Computed values

Calculations on the neutral aluminum vacancy (V_Al) (next to 2 As and 2 Sb) in Ga3Al3As2Sb4 (Pmm2) (24-atom supercell) with r2SCAN yield an average outward movement of the atoms coordinating the defect site of -0.272 Å and a largest displacement of a host atom of 0.468 Å.
With r2SCAN, we obtain for a neutral Si vacancy in Hf4NiSi (I422) (24-atom cell) an average outward movement of the atoms coordinating the defect site of -0.019 Å and a largest displacement of a host atom of 0.156 Å.
Calculations on the neutral indium vacancy (V_In) (site 3 of 6) in In6P2As3Sb (P1) (24-atom supercell) with r2SCAN yield an average outward movement of the atoms coordinating the defect site of -0.648 Å and a largest displacement of a host atom of 2.418 Å.
With r2SCAN, we obtain for a neutral Mg vacancy in MgRh4Zn2In (P4/mmm) (32-atom cell) an average outward movement of the atoms coordinating the defect site of -0.103 Å and a largest displacement of a host atom of 0.103 Å.
With r2SCAN, we obtain for neutral vanadium on the molybdenum site in VMoMn4 (F-43m) (24-atom supercell) an average outward movement of the atoms coordinating the defect site of -0.016 Å and a largest displacement of a host atom of 0.018 Å.
With r2SCAN, we obtain for a neutral Ga-on-Cu antisite (site 1 of 4) in Cu4GaTe5 (Cm) (30-atom cell) an average outward movement of the atoms coordinating the defect site of 0.089 Å and a largest displacement of a host atom of 0.111 Å.
Calculations on neutral sulfur on the tellurium site (S_Te) (site 3 of 4) in Hg3Zn5S4Te4 (Pm) (32-atom supercell) with r2SCAN yield an average outward movement of the atoms coordinating the defect site of -0.196 Å and a largest displacement of a host atom of 0.263 Å.
With r2SCAN, we obtain for a neutral In-on-Al antisite in In5Al2As7 (I-4m2) (28-atom cell) an average outward movement of the atoms coordinating the defect site of 0.140 Å and a largest displacement of a host atom of 0.144 Å.
Calculations on neutral chromium on the copper site (Cr_Cu) in copper chromium disulfide (R3m) (28-atom supercell) with PBEsol yield an average outward movement of the atoms coordinating the defect site of 0.004 Å and a largest displacement of a host atom of 0.056 Å.
Calculations on the neutral cadmium vacancy (V_Cd) (site 2 of 2) in MgCd2Zn3Se6 (P3m1) (36-atom supercell) with r2SCAN yield an average outward movement of the atoms coordinating the defect site of -0.232 Å and a largest displacement of a host atom of 0.275 Å.
With r2SCAN, we obtain for neutral copper on the sulfur site (Cu_S) (next to 3 Cr and 1 Cu) in CuGaCr4S8 (F-43m) (28-atom supercell) (remark: not the ground state) an average outward movement of the atoms coordinating the defect site of 0.134 Å and a largest displacement of a host atom of 0.453 Å.
With PBEsol, we obtain for the neutral gold vacancy (V_Au) in LiAuP2 (Cc) (32-atom supercell) an average outward movement of the atoms coordinating the defect site of -0.186 Å and a largest displacement of a host atom of 0.296 Å.